Calculated properties

[r²SCAN+rVV10] vitreous Al3O3N, reaction Al-O + HBr → Al-Br + H-O of one molecule with one Al-O bond, for a single 1.74 Å bond selected for its low transition-state energy, attacked Al coordinated by 2 O and 2 N, leaving O by 3 Al at 90° and 124° to that bond (remark: a learned potential made the glass; other bonds change too; the molecule falls apart with no barrier; the attacked bond doesn't fully break): zero-point contribution to the energy of reaction (referenced to the isolated molecule and pristine glass) = 0.15 eV
[r²SCAN+rVV10] bare (010) surface of β-Ga2O3, reaction H2 → H* + H* (dissociative adsorption), A = 1.37 nm² per surface cell (remark: a product with both H on O may be much lower): zero-point energy correction to the reaction energy from the separated reactants to the product = 0.23 eV
[r²SCAN+rVV10] clean (10-10) facet of AlN, etch step *AlCl + Cl2(g) → *AlCl-Cl + Cl (on 1 Al), where Cl is shared with Al (Cl2 splitting its Cl-Cl bond; once the site has reacted with 1 Cl2), simulation cell of 0.93 nm² (remark: the product is barely a minimum): ZPE correction to the reaction energy (separated reactants → product) = 0.02 eV
[r²SCAN+rVV10] amorphous Hf2Si2O5N2, reaction Hf-O + H2 → Hf-H + H-O of one molecule with one Hf-O bond, at one 2.11 Å bond picked for a low product, with the attacked Hf bonded to 4 O and 2 N, and the leaving O to 3 Hf at angles of 91° and 122° to the bond (remark: a learned potential made the glass; other bonds change too): zero-point contribution to the energy of reaction (referenced to the isolated molecule and pristine glass) = 0.24 eV
[r²SCAN+rVV10] Si(100)-(2×1) slab fully Cl-capped at the dimers, one Cl per dimer atom, etch step Cl(g) → Cl (on its neighbour Si), with none of the surface's bonds parted (the first reaction of Cl• near the Si-Si back bond of (*Si)2(*SiCl)SiCl; doped with As; As in place of a subsurface Si, two bonds from the site), surface area of 1.18 nm² per cell (remark: the product is barely a minimum; without the halogen atom's spin-orbit coupling): zero-point energy correction to the reaction energy, from separated reactants to product = 0.02 eV
[r²SCAN+rVV10] anatase TiO2(001) without adsorbates, etch step ClF3(g) → ClF (near the surface, with no covalent bond to it) + 2 F (each on 1 Ti), with the surface's O-O formed, and Ti-O parted (ClF3 breaking its Cl-F bond), surface area of 1.28 nm² per cell (remark: other bonds change too; the surface is metastable, as it has a lower form): zero-point energy correction to the reaction energy, from separated reactants to product = 0.01 eV
[r²SCAN+rVV10] vitreous Y2Si2O7, reaction Y-O + NH3 → Y-NH2 + H-O of one molecule with one Y-O bond, one representative bond of length 2.37 Å between the attacked Y (bound to 7 O) and the departing O (bound to 1 Si and 2 Y, at 87° and 129° to the bond) (remark: a learned potential made the glass; other bonds change too; the attacked bond doesn't fully break): zero-point contribution to the energy of reaction (referenced to the isolated molecule and pristine glass) = 0.13 eV
[r²SCAN+rVV10] clean AlAs(001)-c(4×4)β surface, reaction Ga(C2H5)3(g) → Ga(C2H5)2* + C2H5* (dissociative adsorption) at the two atoms of one dimer (bare As and bare As), dimer located midway along its block, lateral cell area 1.28 nm² (remark: other bonds change too): zero-point energy correction to the reaction energy from the separated reactants to the product = 0.03 eV
[r²SCAN+rVV10] H-containing amorphous SiOCN (11 at.% H, simulated as Si40O40N18C10H14), reaction Si-N + CH3OH → Si-OCH3 + H-N of one molecule with one Si-N bond, at a representative 1.78 Å Si–N bond, attacked Si coordinated by 1 O, 2 N and 1 C, leaving N by 3 Si at 109° and 126° to the bond (remark: the glass is a bond-switching model; the attacked bond doesn't fully break): zero-point contribution to the energy of reaction (referenced to the isolated molecule and pristine glass) = 0.09 eV
[r²SCAN+rVV10] α-cristobalite SiO2(101) with 4.9 single silanols per nm², reaction O-AlEt2* + O3 → O-AlEt(OOOEt)* (oxidant's insertion; following O-H* + AlEt3 → O-AlEt2* + C2H6; the grafted Al is bonded to one O and one OH of the surface), 1.63 nm² cell: zero-point energy correction to the reaction energy from the separated reactants to the product = 0.14 eV
[r²SCAN+rVV10] (100) facet of LiF, ligand transfer F* + Ga(NMe2)3 → NMe2* + GaF(NMe2)2, which hands NMe2 to a top Li atom (originally bonded to 5 F), surface area of 1.18 nm² per cell (remark: the product has a lower form): ZPE(separated products) − ZPE(separated reactants) = 0.04 eV
[r²SCAN+rVV10] β-ZrF4 (100) facet, ligand transfer F* + SiBr4 → Br* + SiFBr3, which hands Br to a top Zr atom (originally bonded to 6 F), surface area of 1.54 nm² per cell (remark: the product has a lower form): ZPE(separated products) − ZPE(separated reactants) = 0.02 eV
[r²SCAN+rVV10] vitreous MgSiO3, reaction Mg-O + HCl → Mg-Cl + H-O of one molecule with one Mg-O bond, one 1.88 Å Mg–O bond selected for low product energy, attacked Mg with 4 O neighbours, leaving O with 1 Si and 2 Mg neighbours at 118° and 119° to the bond (remark: a learned potential made the glass; other bonds change too; the molecule splits at another bond first; the attacked bond doesn't fully break): zero-point contribution to the energy of reaction (referenced to the isolated molecule and pristine glass) = 0.14 eV
[r²SCAN+rVV10] GaN(0001) with three Cl for every four top Ga atoms, etch step *GaCl + *N + HF(g) + HF(g) → *GaCl-F + *N-H + HF(g), where F is shared with Ga and Ga (HF splitting its H-F bond over GaCl and N, with a second HF as the proton's relay), N site with initial N–Ga bond lengths of 1.93, 1.94, 1.95 and 1.98 Å, cell area 1.05 nm² (remark: other bonds change too; the polar slab has an unscreened field; the product isn't quite the equation's): ZPE(separated products) − ZPE(separated reactants) = 0.12 eV
[r²SCAN+rVV10] amorphous Ta3N5, reaction Ta-N + HBr → Ta-Br + H-N of one molecule with one Ta-N bond, at one 1.93 Å bond picked for a low transition state, with the attacked Ta bonded to 6 N, and the leaving N to 2 Ta at an angle of 145° to the bond (remark: a learned potential made the glass; other bonds change too; the molecule falls apart with no barrier; the attacked bond doesn't fully break): zero-point contribution to the energy of reaction (referenced to the isolated molecule and pristine glass) = 0.17 eV
[r²SCAN+rVV10] amorphous Si3N4 with 4.3 F and 4.3 NH per nm², etch step (*N)2(*NH)SiF + CHF3(g) → (*N)2SiF2 + *NH(CHF2) (CHF3 breaking the Si-N back bond (to *NH)), at the Si that starts bonded to F at 1.59, N at 1.69, N at 1.80 and N at 1.84 Å, whose 1.69 Å bond breaks, 1.16 nm² cell (remark: its edge-sharing tetrahedra may be unusually reactive; one patch of a glass that a learned potential made; one site of one small amorphous model; other bonds change too; the surface is metastable, as it has a lower form): ZPE correction to the reaction energy (separated reactants → product) = 0.02 eV
[r²SCAN+rVV10] (2×1)-reconstructed Si0.5Ge0.5(100) surface with each dimer atom terminated by one fluorine atom, etch step (*Ge)(*Si)(*SiF)GeF + F2(g) → (*Si)(*SiF)GeF2 + *GeF (F2 breaking the Ge-Ge back bond), initial Ge coordination: F 1.75, Si 2.40, Si 2.47, Ge 2.43 Å, 2.43 Å bond broken, cell area 1.22 nm² (remark: one random arrangement of the alloy): ZPE correction to the reaction energy (separated reactants → product) = 0.05 eV
[r²SCAN+rVV10] clean (111) surface of Pt, reaction BH3 → BH2* + H* (dissociative adsorption), A = 1.07 nm² per surface cell (remark: its electronic state is in doubt; other bonds change too): zero-point energy correction to the reaction energy from the separated reactants to the product = 0.00 eV
[r²SCAN+rVV10] Ge(100)-(2×1) slab fully F-capped at the dimers, one F per dimer atom, etch step (*Ge)2GeF2 + F(g) → (*Ge)GeF3 + *Ge• (F• breaking the Ge-Ge back bond; once the site has reacted with 1 F2), surface area of 1.28 nm² per cell (remark: its electronic state is in doubt): zero-point energy correction to the reaction energy, from separated reactants to product = 0.05 eV
[r²SCAN+rVV10] clean (111) surface of Al, reaction OMe* → O* + CH3* (ligand's decomposition on a metal; following MeOH → OMe* + H), A = 1.10 nm² per surface cell: ΔE_ZPE of the reaction = -0.09 eV
[r²SCAN+rVV10] clean GaSb(110) slab, etch step (*Sb)2(*SbH)GaBr → the surface without it + GaBr(g) (GaBr leaving; once the site has reacted with 1 HBr), surface area of 1.58 nm² per cell: zero-point energy correction to the reaction energy, products separated = -0.05 eV
[r²SCAN+rVV10] fluorinated wurtzite ZnO(10-10) with 11.9 F/nm², ligand transfer F* + Al(NMe2)3 → NMe2* + AlF(NMe2)2, which hands NMe2 to a top Zn atom (originally bonded to 4 F and 1 O), surface area of 1.34 nm² per cell (remark: the surface is metastable, as it has a lower form): ZPE(separated products) − ZPE(separated reactants) = -0.01 eV
[r²SCAN+rVV10] otherwise adsorbate-free GaP(110), reaction Al(CH3)2* → AlCH3* + CH3* (decomposition of an adsorbed fragment; the group's CH3 moves to a surface Ga atom that is bonded to its site, and its Al atom bonds to a surface P atom that is two bonds from its site) at two bonded surface atoms (Ga-CH3 and P-Al(CH3)2), in-plane supercell area of 1.25 nm² (remark: the initial surface has a lower form; the surface rearranged as it relaxed): zero-point correction to the reaction energy = 0.02 eV
[r²SCAN+rVV10] bare (11-20)-oriented 4H-SiC, etch step SF4(g) → F (on 1 Si) + SF3 (on 1 C) (SF4 breaking its S-F bond), surface area of 1.07 nm² per cell: zero-point energy correction to the reaction energy, from separated reactants to product = 0.01 eV